Simulation summary

Zn3RuSe8 [R-3]
functional: r2SCAN
mass per unit volume: 6.41 g cm⁻³
energy relative to the most stable decomposition products: 135 meV per atom
cohesive energy: 3.00 eV per atom

Sr3MoTe5 [I4/mcm]
functional: r2SCAN
mass per unit volume: 5.32 g cm⁻³
energy relative to the most stable decomposition products: 312 meV per atom
cohesive energy: 3.64 eV per atom
electronic DOS g(E_F): 0.11 per eV per atom